Computed values

| Crystal | Symmetry | Case | Method | Remark | Result |
|---|---|---|---|---|---|
| SrBeSbH | P3m1 | +3% uniaxial strain along [0001] | r2SCAN | without LO-TO splitting | highest phonon wavenumber at q = 0 (without LO–TO splitting) 1469 cm-1 |
| alpha-B | R-3m | -1.5% uniaxial strain along [11-20] | r2SCAN | - | avg. transverse strain εT 0.208 % |
| orthorhombic O₃SrZn₂ | Immm | biaxial ε∥ = -3%, (001) plane | rigid-ion Morse (force field) | - | strain energy 15.07 meV per atom; mean in-plane stress (negative in compression) -7.021 GPa |
| monoclinic NbS₂SeTeW | Pm | - | LAK | doubtful: it includes the strain energy of another functional's geometry | ΔEf -0.70 eV atom⁻¹ |
| cubic Au₃Mg₄PtSb₄ | P4̄3m | - | PBEsol | - | B0 86 GPa |
| rhombohedral As₂LaZr | R3̄m | - | r2SCAN | - | in-plane ρ0 × λ (⊥ c) 17.06 10⁻¹⁶ Ω m²; ρ0λ along c 18.77 10⁻¹⁶ Ω m² |
| tetragonal Ga₂MgN₄Si | I4̄2m | P = 6 GPa | DD-r2SCANH | - | calculated minimum direct energy gap 5.387 eV |
| W4GeSi7 | P4mm | - | rev-vdW-DF2 | - | electronic DOS in a window of about ±0.4 eV centered on the Fermi energy 0.149 states/eV per atom |
| hexagonal Ba₂GeSiZn₂ | P6̄m2 | lattice fixed to that of Ba₂Zn₂SiSn | HSE06 | - | electronic DOS in a window of about ±0.2 eV centered on the Fermi energy 0.092 states/eV per atom |
| hexagonal LaSiZn | P6₃/mmc | - | r2SCAN | - | electronic DOS in a window of about ±0.2 eV centered on the Fermi energy 0.635 states/eV per atom; direction-averaged Drude plasma frequency 3.425 eV; intraband plasma frequency ωp (E ∥ ab) 3.700 eV; Drude plasma energy ħω_p along the c axis 2.792 eV; (ρλ)_avg over directions 17.40 10⁻¹⁶ Ω m²; in-plane ρ0 × λ (⊥ c) 15.75 10⁻¹⁶ Ω m² |
| trigonal As₂BiY₃ | P3̄m1 | - | HSE06 | without LO-TO splitting | highest phonon wavenumber at q = 0 (without LO–TO splitting) 208 cm-1 |
| tetragonal C₂PtSc | P4/nmm | - | HSE06 | - | atomic volume 12.2 Å³/atom |
| tetragonal AgBiSr | I4₁md | P = 2 GPa | PBEsol | - | electronic DOS in a window of about ±0.2 eV centered on the Fermi energy 0.355 states/eV per atom |
| tetragonal AlAsPTl | P4̄m2 | - | PBEsol | - | C33 86.57 GPa; C44 40.93 GPa; Poisson's ratio (Voigt–Reuss–Hill average) 0.289; polycrystalline longitudinal sound velocity 4.309 km/s; transverse sound velocity vt of the polycrystalline aggregate 2.348 km/s; elastic Debye temperature θD 267.5 K |
| rhombohedral GaIn₄Sb₅ | R3m | - | HSE06 | - | atomic volume 33.9 Å³/atom |
| trigonal Al₃NP₂ | P3m1 | P = 10 GPa | PBEsol | - | lowest q = 0 optical phonon frequency ν_opt (minus sign if imaginary) 65.38 cm-1 |